DFT results

Calculations on tetragonal P42/nmc Hf0.5Zr0.5O2 with Y substituting 6.25% of the cation sites and charge-compensating vacancies on 1.56% of the O sites (polar-phase (111) in-plane lattice, ε∥ = -3%, this phase in its lowest-energy epitaxial orientation, single quasirandom Hf15Zr15Y2O63 supercell) with DFT-LDA (remark: not checked against measurements; the tetragonal cell is distorted, and is tetragonal only on average) yield a minimum pseudocubic lattice parameter of 5.032 Å, a median of the three pseudocubic lattice parameters of 5.048 Å and a pseudocubic long-axis length of 5.120 Å.

Calculations on an O atom (bonded to 1 In, 1 Ga and 1 Zn; 3.39 Å from the defect) at interstitial H (charge +1; as a hydroxyl; nearest metals Zn at 2.3 Å, Zn at 2.3 Å, In at 2.6 Å, In at 2.9 Å and In at 3.0 Å) in amorphous In-Ga-Zn oxide (In:Ga:Zn = 3:1:2) with HSE06 on r²SCAN geometries (remark: such values missed their lab check; a learned potential made the glass) yield a ¹⁷O quadrupolar coupling constant C_Q of 5.63 MHz.

With LAK with a full core hole on r²SCAN geometries, we obtain for an O atom (neighbours Zn at 1.86 Å (which has 3 O), In at 2.03 Å (4 O), In at 2.19 Å (6 O); 2.82 Å from the defect) at an O vacancy (charge +2; the missing O was bonded to 2 In and 1 Ga; nearest metals In at 2.4 Å, In at 2.5 Å, Ga at 2.9 Å, Ga at 3.0 Å and Zn at 3.1 Å) in a-InGaZnO4 (low density, 5.53 g/cc) (smeared by 1 eV, energy axis anchored to the peak position measured for ZnO) (remark: not checked against measurements; a learned potential made the glass) a peak absorption cross section at the oxygen K edge (1st peak out of 3) of 0.40 Mb, an O K-edge XAS intensity at the top of peak 2 of 3 (as a cross section) of 0.89 Mb and an oxygen K-edge X-ray absorption cross section at peak 3 of 3 of 0.41 Mb.

Calculations on Ir substituting for Si (IrSi) in alpha-quartz silica [P3221] (charge state +1) with DFT (r2SCAN) (remark: such values missed their lab check) yield an oxygen 1s initial-state core-level shift (CLS) in binding energy with respect to the pristine crystal, for the one atom with the lower value among 2 inequivalent types 1.8 Å from the center of the defect of 2.66 eV, an initial-state O 1s core-level binding energy shift relative to the pristine crystal for an atom 1.8 Å from the defect center (higher value of 2 inequivalent site types at that distance) of 3.16 eV, an oxygen 1s initial-state core-level shift (CLS) in binding energy with respect to the pristine crystal, for the one atom with the lower value among 2 inequivalent types 1.9 Å from the center of the defect of 1.84 eV, an initial-state O 1s core-level binding energy shift relative to the pristine crystal for an atom 1.9 Å from the defect center (higher value of 2 inequivalent site types at that distance) of 2.53 eV, an initial-state O 1s core-level binding energy shift relative to the pristine crystal for an atom 3.1 Å from the defect center of 1.21 eV and an initial-state O 1s core-level binding energy shift relative to the pristine crystal for an atom 3.3 Å from the defect center of 1.16 eV.

Calculations on C substituting for Te (CTe) in rhombohedral bismuth telluride (6c lattice site, coordination shell of 3 bismuth and 2 tellurium atoms, mean distance 3.36 Å, atoms exchanged with pure elemental reservoirs) with r²SCAN+rVV10 with HSE06 band edges (remark: not checked against measurements) yield a defect formation energy at mid-gap of 5.08 eV and a most stable charge state with the Fermi level at midgap of -1 e.

With optB88-vdW//rev-vdW-DF2, we obtain for breakdown of Mo(C6H6)(CO)3* into Mo(CO)3* and C6H6* on an Mo(110) surface carrying a preadsorbed O layer of 11.4 atoms per nm² (surface cell area 1.75 nm²) (remark: the same calculation in rev-vdW-DF2 missed its lab check on clean surfaces' barriers; the layer rearranges into a higher form than its reference, and a lower one may exist; the layer has a lower arrangement that the search missed; the surface itself rearranges; only an estimate, as no saddle converged) a forward barrier Ea,fwd, referenced to the adsorbed reactant of 2.33 eV and an activation barrier for the back reaction starting from separately adsorbed products of 2.18 eV.

Calculations on the reaction Zn* + F* + SiBr4(g) → ZnBr* + SiFBr3(g) at a top Zn atom (originally bonded to 4 F and 1 O) on fluorinated wz-ZnO(10-10), 11.9 F nm⁻² (1.34 nm² surface cell) with HSE06-D3(BJ)//r²SCAN+rVV10 (remark: not checked against measurements; the surface is metastable, as it has a lower form) yield a ligand-uptake reaction energy of -1.34 eV.

With r²SCAN+rVV10, we obtain for the reaction P-O + H2 → P-H + H-O of one molecule with one P-O bond in borophosphosilicate glass with a 3:2:14 molar ratio of boron to phosphorus to silicon (model composition Si28B6P4O75) (at a single typical bond 1.56 Å long, where the attacked phosphorus has 4 P–O bonds and the leaving oxygen has 1 O–P and 1 O–Si bonds 147° apart) (remark: this method missed its lab check on reaction energies; the glass is a bond-switching model) a ΔG of reaction at 25 °C, 1 bar per gas of 0.76 eV, a ΔG of reaction at 400 °C, 1 bar per gas of 1.25 eV and a ΔG of reaction at 900 °C, 1 bar per gas of 1.92 eV.

Calculations on the dissociation step *Al(C2H5)3I → *Al(C2H5)2I + *C2H5 on the (111) facet of Al3Sc terminated by both Al and Sc with optB88-vdW//rev-vdW-DF2 (remark: this method puts whole depositions too far uphill; an adsorbate has partly split) yield a ΔE_rxn (species adsorbed separately) of -0.57 eV.

Calculations on the reaction O-H* + O-Hf(NEtMe)3* → (O)2Hf(NEtMe)2* + HNEtMe (later ligand exchange; following O-H* + Hf(NEtMe)4 → O-Hf(NEtMe)3* + HNEtMe; the grafted Hf is bonded to one O and two OH of the surface) on hydroxylated α-Al2O3(0001), with 15.3 bridging OH per nm² (1.37 nm² cell) with RPBE//r²SCAN+rVV10 (remark: r2SCAN+rVV10 missed its lab check on barriers) yield an E_act of 0.12 eV, an Ea,rev (from adsorbed products) of 0.34 eV and an energetic span of the reaction path, desorption included (largest rise from any state to a later one) of 0.12 eV.

Calculations on an O atom (bonded to 2 Hf at 2.05 Å and 1 Zr at 2.15 Å; 1.4 Å into the amorphous Hf0.5Zr0.5O2 from the interface) in a stack of a-Hf0.5Zr0.5O2 on a-SiO2 with r²SCAN ΔSCF on HSE06 geometries (remark: atoms' shifts narrowly missed their lab check; one small model of the interface) yield an O 1s binding energy shift relative to the average inside the amorphous Hf0.5Zr0.5O2 of 0.32 eV.

With RPBE, we obtain for copper impurity at the Σ5 (210)[001] symmetric tilt boundary in fcc iridium (number of solute atoms per unit GB area = 1.21 nm⁻²) (remark: the same calculation in r2SCAN missed its lab check) a strongest-binding-site segregation energy, relative to the most stable site in bulk Ir (negative if bound) of -0.18 eV.

With LAK on r²SCAN geometries, we obtain for a Zn atom (bonded to 4 O; 3.70 Å from the defect) at an O vacancy (charge +2; the missing O was bonded to 4 Zn; nearest metals Zn at 2.4 Å, Zn at 2.5 Å, Zn at 2.5 Å, Zn at 2.7 Å and Zn at 3.6 Å) in amorphous Ga-Zn oxide (Ga:Zn = 1:5) (remark: such values missed their lab check; a learned potential made the glass) an electric quadrupole interaction constant C_Q(⁶⁷Zn) of 19.8 MHz.

Calculations on Te_Se defect in a free-standing 1T-SnSe2 monolayer with r²SCAN+rVV10 (remark: not checked against measurements) yield a charge-neutral formation energy, solid Te and solid Se references of 0.56 eV.

Calculations on tetragonal (P42/nmc) Hf0.5Zr0.5O2 with La on 6.25% of the cation sites, Si on 3.12% of the cation sites and compensating vacancies on 1.56% of the O sites (stress-free, one quasi-random Zr15Hf14La2SiO63 cell) with DFT (r2SCAN) (remark: the same calculation in r2SCAN+rVV10 missed its lab check; the tetragonal cell is distorted, and is tetragonal only on average) yield a mean static dielectric constant at fixed strain of 41.3, a lowest eigenvalue of the clamped static dielectric tensor of 22.4, an intermediate principal value of the clamped static dielectric tensor of 45.3 and a largest eigenvalue of the static dielectric tensor at fixed strain of 56.1.

With scalar-relativistic PBE0, we obtain for an isolated neutral Kr–Ir atom pair (pair energy minus the sum of the isolated-atom energies, lowest state found) (remark: not checked against measurements; lacks spin-orbit coupling, which matters here) an E_int at R = 1.8 Å of 5.892 eV, an E_int at R = 2 Å of 2.085 eV, an E_int at R = 2.2 Å of 0.847 eV, an E_int at R = 2.4 Å of 0.535 eV, an E_int at R = 2.6 Å of 0.189 eV and an E_int at R = 2.8 Å of 0.048 eV.

With ωB97M-V//ωB97X-D3(BJ), we obtain for gaseous Hf(OMe)3(OH2) (name: aquatrimethoxohafnium) (remark: not checked against measurements) an adiabatic ionization energy of 4.39 eV.

Calculations on an O atom (bonded to 2 Ga and 1 Zn; 3.96 Å from the defect) at an O vacancy (charge 0; the missing O was bonded to 1 In and 2 Ga; nearest metals In at 1.6 Å, Ga at 1.7 Å, Ga at 2.1 Å, Ga at 3.5 Å and Ga at 3.7 Å) in amorphous In-Ga-Zn oxide (In:Ga:Zn = 1:2:1) with HSE06 on r²SCAN geometries (remark: such values missed their lab check; a learned potential made the glass) yield a ¹⁷O quadrupolar coupling constant C_Q of 3.26 MHz.

Calculations on a free-standing (0001) slab, 2.99 nm thick, of ruthenium [P63/mmc] (14 atomic planes, ordered array of 7.9 N adatoms per nm² on the upper surface) with PBEsol on rescaled r²SCAN geometries (remark: this method missed its lab check on elements' work functions) yield a (Φ_top + Φ_bottom)/2 of 5.51 eV.

With r²SCAN+rVV10//rev-vdW-DF2, we obtain for the elementary step Al(CH3)2* + TiF4* → Al(CH3)2F* + TiF3* on the Al-terminated (110) surface of γ-TiAl (remark: this method puts whole depositions too far uphill; the energy of spin polarization is rev-vdW-DF2's; the slab's lower magnetic state isn't used) a ΔE_rxn (species adsorbed separately) of 0.27 eV.

Calculations on the reaction BHF* → BF* + H* on W(110) with harmonic transition-state theory on rev-vdW-DF2 (remark: this method missed its lab check on barriers) yield a lg(k_fwd/s⁻¹) at 200 °C of 12.1, a lg(k_fwd/s⁻¹) at 300 °C of 12.2, a lg(k_fwd/s⁻¹) at 400 °C of 12.3 and a base-10 logarithm of the per-site reverse rate constant in s⁻¹ at 300 °C and unit coverages of 9.6.

Calculations on Zr4Al3 [P6/mmm] (stoichiometric crystal) with r²SCAN + transition-state theory with r²SCAN vibrations (remark: this method missed its lab check on diffusion in compounds; leaves out a mechanism that could be faster; uses lower magnetic states in which it wasn't relaxed; a lower path may exist) yield an Ea(Df.u., ⊥ c, 300 °C) for net transport of whole formula units, non-tracer of 4.94 eV, a log10[Df.u. (cm² s⁻¹)] for net mass transport, not tracer diffusion, at 100 °C, ⊥ c of -66.6, a log10[Df.u. (cm² s⁻¹)] for net mass transport, not tracer diffusion, at 300 °C, ⊥ c of -43.4, a log10[Df.u. (cm² s⁻¹)] for net mass transport, not tracer diffusion, at 400 °C, ⊥ c of -36.9, a D0,⟂c(formula unit), net transport, not tracer of 1 cm²/s and a ΔV* of the net-transport diffusivity of whole formula units (not tracer), in the basal plane of 0.80 atomic volumes.

Calculations on gaseous MoCp(CO)2(NO) with PBE0-D3(BJ) yield a shortest Mo–C(ligand) distance from the central Mo of 1.976 Å, a r_max(Mo–C) between the central atom and its ligands of 2.371 Å, a center-to-ligand Mo-N distance of 1.80 Å, an IAO charge on the central Mo of 0.60 e and a Bader partial charge on the central molybdenum atom of 1.44 e.

With r²SCAN+rVV10, we obtain for a free-standing HfO2 slab (parent phase: tetragonal P42/nmc, orientation: (101), cation layers: 6) (indexed on a 3.6 × 3.6 × 5.2 Å cell, bare, doped with 1 Si for Hf per 45 Å² cell, dopants in the outermost cation layer) (remark: not checked against measurements; the doped film is only metastable) an E_sol (α-cristobalite in, m-HfO2 out) of 0.689 eV per Si and a vacuum-level step change ΔΔE_vac (doped minus undoped, dopant side minus opposite side) of 0.13 eV.

Calculations on CH3C(CH)NC/CoSi(100) with mixed Co/Si termination with rev-vdW-DF2 yield a shortest interfacial C–Co bond, adsorbate C to surface Co of 1.79 Å, a shortest interfacial C–Si bond, adsorbate C to surface Si of 1.88 Å, a length of the longest C-N bond within the adsorbed species of 1.40 Å, a d_max(C-C) within the adsorbate of 1.51 Å and a carbon–hydrogen bond length in the adsorbate of 1.10 Å.

Calculations on a free-standing Hf0.5Zr0.5O2 slab (parent phase: tetragonal P42/nmc, orientation: (110), cation layers: 6) (indices based on a 3.6 × 3.6 × 5.2 Å unit cell, alternating Hf/Zr layers, 2 substitution(s) of 2 F for one O per 26 Å² on each side) with one-shot HSE06 on r²SCAN+rVV10 orbitals and geometries (remark: not checked against measurements) yield a total energy of the corresponding bulk phase relative to the bulk m-phase (P21/c) of 125.9 meV per cation.

With HSE06 on r²SCAN+rVV10 geometries, we obtain for the 2H polytype of MoSe2 (P63/mmc) with vanadium replacing 12.5% of the molybdenum (2.0×10²¹ dopant atoms per cm³) (layered bulk, periodic dopants (q = 0), undoped r2SCAN+rVV10 cell, w/o SOC) (remark: not checked against measurements; its carriers are neither clearly free nor bound) a host-core-aligned shift of the conduction band minimum (CBM) with doping of 0.068 eV, an unfolded spectral weight of the conduction band minimum of 94 %, a fraction of the conduction band edge state on vanadium of 9.5 % and a difference in conduction band edge energy between spin channels (minority minus majority) of 0.148 eV.

Calculations on gaseous AsMe2 (name: dimethylarsenic) with CCSD(T)//ωB97X-D3(BJ) (remark: not checked against measurements) yield a vertical ionization energy of 7.97 eV, a vertical first electron affinity of 0.60 eV, an electron affinity E(optimized neutral) − E(optimized anion) of 0.71 eV and a first VDE of the corresponding monoanion of 0.70 eV.

Calculations on H_O (one H on an O site) in amorphous Ga2O3 (charge -1, H coordinated by 2 Ga (1.59 Å, 1.93 Å), nearest-neighbour O of H at 2.26 Å) with DFT (r2SCAN) (remark: a learned potential made the glass; this method's wavenumbers just missed their lab check) yield a highest-frequency H vibrational mode (harmonic) of 1817 1/cm and a Bader charge of H of -0.47 e.

Calculations on Rh substituting for Sn (RhSn) in tetragonal tin monoxide with r²SCAN+rVV10 (remark: the spin is unsure) yield an unpaired-electron count n_unp at a net charge of 0 of 1, an unpaired-electron count n_unp at a net charge of -1 of 0.0 and a μ_Rh in the PAW sphere at defect charge state q = 0 of 0.53 Bohr magnetons.

Calculations on the gas-phase dissociative ionization e⁻ + Rh(acac)(C4H6) → Rh(C4H6)⁺ + acac + 2 e⁻ (acac: acetylacetonato, ligand: butadiene) with PBE0-D3(BJ)//ωB97X-D3(BJ) (remark: not checked against measurements) yield a thermodynamic threshold energy at 0 K of 10.48 eV.

Calculations on CHCHC(O)CHCC adsorbed on the Rh(211) surface with RPBE//rev-vdW-DF2 (remark: the same calculation in rev-vdW-DF2 missed its lab check) yield a ΔE_form with CH4, H2O and H2 gases as the energy reference of 8.99 eV.